Calculated properties

NH2/NH-terminated amorphous Si3N4 (4.3 NH2/nm², 4.3 NH/nm²), reaction N-H* + MoO2Cl2 → N-MoO2Cl* + HCl at a full inhibitor layer of butylamine (bound by BuNH2 → C4H11N*; 1.7 per nm²), lateral cell area 1.16 nm², under 10 Pa of gas by transition-state theory on optB88-vdW//r²SCAN+rVV10 (remark: not checked against measurements; an unconfirmed saddle; its edge-sharing tetrahedra may be unusually reactive; one patch of a glass that a learned potential made; the slab has a lower form; with estimated vibrations) → lg(k/s⁻¹) for the reaction starting from the adsorbed state, 400 °C 9.0